First-principles data

1. dissociative (e,2e) reaction of gas-phase SiOF2 leading to neutral SiOF and the F⁺ ion: CCSD(T)//ωB97X-D3(BJ) (remark: not checked against measurements) minimum energy thermochemically required for the reaction at 0 K 23.55 eV